Simulation summary

| crystal | symmetry | system | theory | remark | result |
|---|---|---|---|---|---|
| clean W(110) | - | reaction [C5H7O2]* + Hf(MeCp)2Me(OMe) → Me* + [C5H7O2]Hf(MeCp)2(OMe)* (Hf(MeCp)2Me(OMe) = methoxo(methyl)bis(methylcyclopentadienyl)hafnium) at a full inhibitor layer of acetylacetone (enol) (bound by Hacac → C5H7O2* + ½ H2; 2.7 per nm²), 1.48 nm² supercell | r2SCAN+rVV10 | an unconfirmed saddle | transition-state Bader charge of the reacting W atom 0.30 e; transition-state Bader charge of the reacting O atom -1.24 e; transition-state Bader charge of the reacting Hf atom 2.30 e; transition-state Bader charge of the reacting C atom -0.47 e |
| GeO2 in the amorphous state | - | reaction Ge-O + H2 → Ge-H + H-O of one molecule with one Ge-O bond, scission of a representative 1.76 Å bond, with 4 O around the attacked germanium and 2 Ge subtending 126° at the leaving oxygen | rev-vdW-DF2 on r2SCAN+rVV10 geometries | the same calculation in r2SCAN+rVV10 missed its lab check on reaction energies; a learned potential made the glass; reducing the cations instead may be far more favourable | E(product) − E(empty glass) − E(free molecule) 0.46 eV |
| iPr-amd adsorbed on Al-terminated θ-CuAl2(001) | - | iPr-amd: N,N'-diisopropylacetamidinate | rev-vdW-DF2 | this method missed its lab check | formation energy referenced to gas-phase CH4, NH3 and H2 4.77 eV |
| a-InGaZnO4 obtained at a quenching rate of 270 K ps⁻¹ | - | O atom (bonded to 3 In and 1 Ga; 3.27 Å from the defect) at interstitial H (charge +1; as a hydroxyl; nearest metals Zn at 2.6 Å, Ga at 2.7 Å, In at 2.7 Å, Zn at 2.7 Å and Zn at 2.8 Å) | LAK on r2SCAN geometries | such values missed their lab check; a learned potential made the glass | ¹⁷O quadrupole coupling constant (C_Q) 2.19 MHz |
| reaction Ir(C2H4)2(acac)* → Ir(CH3C(O)CC(CH3)O)(C2H4)2* + H* on Ir(211) | - | acac: acetylacetonate | RPBE//rev-vdW-DF2 | it probably has a faster way to split | barrier height from the adsorbed reactant to the transition state 0.57 eV; TS energy vs. gas-phase reactant 0.11 eV |
| 4H-SiC | - | substitutional tungsten on the silicon site, 1×10²⁰ cm⁻³ neutral defects on silicon k sites in 4H, 2 unpaired spins each | r2SCAN + T-matrix and Boltzmann transport | this method missed its lab check; leaves out scattering by the defect's spin or reorientation | average inverse relaxation time for phonon-defect scattering at 2 THz (force-constant change ΔK only) 0.19 ns⁻¹; average inverse relaxation time for phonon-defect scattering at 3 THz (force-constant change ΔK only) 1.1 ns⁻¹; average inverse relaxation time for phonon-defect scattering at 4 THz (force-constant change ΔK only) 5.0 ns⁻¹; average inverse relaxation time for phonon-defect scattering at 6 THz (force-constant change ΔK only) 120 ns⁻¹; average inverse relaxation time for phonon-defect scattering at 8 THz (force-constant change ΔK only) 110 ns⁻¹; average inverse relaxation time for phonon-defect scattering at 12 THz (force-constant change ΔK only) 46 ns⁻¹ |
| an adlayer of C6H6 on Si-terminated Mo3Si(110) | - | 2.03 nm² cell | RPBE//rev-vdW-DF2 | not checked against measurements | integral adsorption energy per adsorbate at 3.4 nm⁻² (negative if bound) 0.36 eV |
| IrAl | Pm-3m | free-standing 0.96 nm diameter [111] nanowire, 28 atoms per repeat, as Al14Ir14, 300 K, current along the wire | r2SCAN meta-GGA | not checked against measurements; magnetic here, unlike the bulk, perhaps spuriously; functionals differ widely on its moments; another spin state competes; the k-mesh may miscount a channel | G_ball 3.75 G₀; Sharvin conductance per unit area 0.401 ×10¹⁵ S/m²; bulk-normalized ballistic conductance per area 1.30; electrical conductivity normalized to the bulk value for the same constant relaxation time 0.561; ratio of majority-spin to total ballistic conductance 29 % |
| bare NiSi(010), in the setting Pnma, whose b is the shortest axis | - | Cl atom (bonded to Ta; Cl-Ta 2.35 Å) of intact adsorbed TaCl5, coverage 0.89 per nm² | r2SCAN ΔSCF on r2SCAN+rVV10 geometries | not checked against measurements; the thin slab distorts; the surface is metastable, as it has a lower form; at best metastable, as a reacted form is lower | initial-state part of the Cl 2p3/2 shift (relative to Cl bonded to Ta in gaseous TaCl5, 2.27 Å from its heavy neighbour, after adding the adsorbate-free surface's work function) -1.30 eV |
| monolayer MoS2, with one top S in 16 missing | - | etch step HCl(g) → Cl (on 1 Mo) + H (on 2 Mo) (HCl splitting its H-Cl bond, starting over Mo and S), 1.40 nm² surface cell | rev-vdW-DF2//r2SCAN+rVV10 | not checked against measurements | E(TS) − E(adsorbed state) 0.64 eV; transition-state energy relative to the separated reactants 0.41 eV; Eb,rev 0.52 eV; largest cumulative energy rise between any state and a later one on the reaction pathway 0.64 eV |
| the gas-phase dissociative electron attachment e⁻ + HfF4(NCMe) → HfF3(NCMe)⁻ + F | - | NCMe: acetonitrile | ωB97M-V//ωB97X-D3(BJ) | not checked against measurements | thermodynamic threshold energy at 0 K 5.40 eV |
| reaction 1/2 [RuCl2(CO)3]2(g) + H2(g) → Ru(s) + 3 CO(g) + 2 HCl(g) | - | - | ωB97M-V with measured sublimation enthalpies | this method missed its lab check | change in enthalpy on reaction, ΔH, at 298 K 1.74 eV |
| a free-standing (10-10) film of 12 cation layers cut from α (corundum, R-3c) Al2O3 | - | indexed on a 4.8 × 4.8 × 13.0 Å cell, with 6 H2O taken up on each face per 62 Å² cell | r2SCAN+rVV10 | not checked against measurements | average bond length in cation layer 1 from the surface (averaged over both surfaces) 1.895 angstrom; average bond length in cation layer 2 from the surface (averaged over both surfaces) 1.887 angstrom; average bond length in cation layer 3 from the surface (averaged over both surfaces) 1.899 angstrom; average bond length in cation layer 4 from the surface (averaged over both surfaces) 1.899 angstrom; average bond length in cation layer 5 from the surface (averaged over both surfaces) 1.899 angstrom; average bond length in cation layer 6 from the surface (averaged over both surfaces) 1.898 angstrom |
| Si-Si bond cleavage in SiH(OSiH3)(SiH3)-SiH3 (a cluster model of the native oxide on silicon) by HF2⁻ in aqueous solution | - | 3 extra explicit H2O, [etchant] = 1 M, associative pathway | ωB97M-V/C-PCM//B3LYP-D4 | this method missed its lab check; no saddle was found, so a constrained structure stands in for it | ΔG_TS1 relative to the sum of the isolated reactants (Si–F bond making, T = 25 °C) 83.9 kJ mol⁻¹ |
| aqueous [Zn(SO4)(OH)(H2O)4]⁻ | - | octahedral, singlet, ligand bound by 1 sulfuryl O; ligand, in any protonation state: sulfate | ωB97M-V/SMD//B3LYP-D4 with no outer waters | - | Zn charge in Knizia's intrinsic atomic orbital scheme 1.55 e; q_IAO(SO4 ligand) -1.73 e; intrinsic atomic orbital (IAO) charge of the hydroxo ligand -0.85 e; mean IAO partial charge on the H₂O ligands 0.01 e; maximum hydrogen IAO charge 0.427 e |
| zinc-blende InP | F-43m | substitutional oxygen on the phosphorus site complexed with phosphorus on the indium site, minimum-energy configuration at every charge state | DD-r2SCAN | - | lowest principal value of the elastic dipole tensor for q = +3, EF = E_VBM (positive = expansive) -1.2 eV; median eigenvalue of Pij for q = +3 and EF = Ev (positive = lattice expansion) -1.2 eV; largest principal elastic dipole component, q = +3, Fermi level referenced to and set at the VBM (positive sign for lattice dilation) 5.7 eV |
| bare Co(0001) | - | reaction HfCp(OMe)3 → Hf(C5H5)(OMe)2* + OMe* (HfCp(OMe)3 = (cyclopentadienyl)trimethoxohafnium), 0.84 nm² cell | optB88-vdW//r2SCAN+rVV10 | r2SCAN+rVV10 missed its lab check on barriers; crowded by its periodic images | surface reaction barrier starting from the adsorbed state 0.41 eV; transition-state energy relative to the separated reactants -1.33 eV |
| gaseous GaCl(NEt2) | - | name: chloro(diethylamido)gallium | ωB97M-V//ωB97X-D3(BJ) | - | contribution of gallium 4s atomic orbitals to the molecular orbital holding the excess electron in the relaxed anion 42 %; contribution of gallium 4p atomic orbitals to the molecular orbital holding the excess electron in the relaxed anion 24 %; contribution of chlorine 3p atomic orbitals to the molecular orbital holding the excess electron in the relaxed anion 14 %; contribution of nitrogen 2p atomic orbitals to the molecular orbital holding the excess electron in the relaxed anion 9 %; root-mean-square radius of the excess electron's orbital at the optimized anion geometry 2.0 angstrom |
| gas-phase reaction TiCl3(Me-amd) → TiCl3 + Me-amd | - | Me-amd: N,N'-dimethylacetamidinato | ωB97M-V//PBE0-D3(BJ) | not checked against measurements; unsure, as CCSD(T) disagrees | bond dissociation enthalpy at 298 K 322.0 kJ mol⁻¹; ΔrG (298 K, 1 bar) 270 kJ mol⁻¹; ΔrG (500 K, 1 bar) 233 kJ mol⁻¹; ΔrG (700 K, 1 bar) 196 kJ mol⁻¹ |
| wurtzite GaN with Zn on 16.7% of the cation sites and Hf on 16.7% of the cation sites | - | (0001) film at +2% biaxial strain, one quasi-random Ga32Zn8Hf8N48 cell | DFT (PBEsol) | not checked against measurements | thickness-extensional coupling factor squared, k_t² 14.1 % |
| MoSi2 | I4/mmm | Ru migration by the vacancy mechanism, on Mo's site, paired with a vacancy of Mo | optB86b-vdW on r2SCAN geometries | not checked against measurements; an upper bound; activation energies built on it missed their lab check | Em in the (001) plane 5.89 eV; upper-bound activation energy for migration in three dimensions 7.75 eV; maximum saddle-point energy of the dopant-moving jumps, with the lowest dopant–vacancy pair as zero 4.78 eV |
| amorphous In-Ga-Zn-O (In:Ga:Zn = 5:1:6) | - | Zn atom (bonded to 4 O; 3.13 Å from the defect) at interstitial H (charge -1; as H on metal; nearest metals Zn at 1.7 Å, In at 2.0 Å, In at 2.8 Å, In at 3.0 Å and Zn at 3.1 Å) | r2SCAN meta-GGA | such values missed their lab check; a learned potential made the glass; usually not the lowest form at this charge | ⁶⁷Zn NMR quadrupolar coupling parameter C_Q 18.0 MHz; quadrupole asymmetry parameter η 0.85 |
| the gas-phase dissociative electron attachment e⁻ + Si(SiCl3) → Si⁻ + SiCl3 | - | - | r2SCAN-D4//ωB97X-D3(BJ) | not checked against measurements | thermodynamic threshold energy at 0 K 1.19 eV |
| the reaction RuCl2(CO)* → RuCl(CO)* + Cl* on Al-terminated RuAl(100) | - | - | rev-vdW-DF2 | - | transition-state Ru–Cl bond length for the bond being broken 3.51 angstrom; ν_imag of the transition state (magnitude, slab frozen) 47 1/cm; q_ads(TS), net Bader charge -2.98 e; zero-point energy contribution to the forward activation barrier -0.01 eV |